DFT results

Formula  Symmetry  System  Functional  Remark  Result
Ti₂Mo₄Si₅  #15  Al replacing Si (AlSi) (next to 6 Mo, 3 Si and 1 Ti), 1-in-20 replacement  r2SCAN  -  unit-cell edge length a 9.226 Å; lattice parameter b 16.39 Å; lattice parameter c 5.033 Å; average distance from the impurity site to the 10 nearest atoms 2.673 Å; atomic volume change ΔΩ/Ω0 0.377 %
Ti₃InS₆  #148  (112̄0) surface plane, thickness t = 11.6 Å  PBEsol  -  E_surf 0.47 J/m^2
TiPdIn  P63/mmc  (10-10) surface, 4.0 Å film  PBEsol  -  E_surf 1.72 J/m^2
CsRbPtC2  P3m1  neutral Cs-on-Rb antisite, 30-atom cell, from the pure elements  MACE-MPA-0 (machine-learned potential)  -  formation energy E_f 0.00 eV
mercury(II) cyanamide  #14  Au replacing Hg (AuHg), 1-in-8 replacement  r2SCAN+rVV10  -  unit-cell edge length a 5.545 Å; lattice parameter b 7.006 Å; lattice parameter c 6.763 Å; average distance from the impurity site to the 2 nearest atoms 1.978 Å; atomic volume change ΔΩ/Ω0 0.317 %
Fr₄TlF₅  #79  Cl replacing F (ClF) (5-fold site), 1-in-15 replacement  PBEsol  -  substitution energy E_sub 1.73 eV
Zn3Se2Te  I-4m2  As substituting for Se, 1 in 10  vdW-DF3-opt2  doubtful: it includes the strain energy of another functional's geometry  substitution energy E_sub 1.76 eV
TaSn₂Se₆  -  neutral vacancy on the Se sublattice (VSe) (next to 1 Sn and 2 Ta) in a sheet, pure-element reservoirs, 27-atom supercell  HSE06  doubtful: it includes the strain energy of another functional's geometry  formation energy E_f 1.34 eV
AgBrCl  -  neutral Br vacancy in a sheet, 36-atom cell  r2SCAN+SOC  -  near-Fermi-level density of states (DOS, window half-width ≈ 0.4 eV) 0.749 states/eV per atom
Hf₂TlC  #194  N replacing C (NC), 1-in-8 replacement  r2SCAN  -  near-Fermi-level density of states (DOS, window half-width ≈ 0.4 eV) 0.248 states/eV per atom
Pd₂₅Ge₉  #147  Al replacing Ge (AlGe) (8-fold site), 1-in-9 replacement  PBEsol  -  substitution energy E_sub -0.53 eV
PbGe4O9  C2  neutral H interstitial, 28-atom cell, from the pure elements  optB88-vdW  doubtful: it includes the strain energy of another functional's geometry  formation energy E_f 1.27 eV
Mg₄La₂AuAg  #38  (110) surface plane, thickness t = 9.9 Å  PET-OMAD-S (machine-learned potential)  -  E_surf 0.95 J/m^2
Pd6Ge2Sb  P-62m  (10-10) surface, 18.5 Å film  HSE03  -  work function 4.57 eV
Ga₂AlAsSb₂  #6  neutral vacancy on the Al sublattice (VAl) (next to 1 As and 3 Sb), 24-site supercell  r2SCAN+rVV10  -  calculated electronic gap between occupied and empty levels 0.000 eV
Sc2Ga3AlN6  Cmmm  (010) surface, 6.4 Å film  TM  doubtful: it includes the strain energy of another functional's geometry  E_surf 1.06 J/m^2